DFT results

Hf2ZrGa3Al6 (Fmmm) by HSE06 hybrid DFT -> volume 17.3 Å3/atom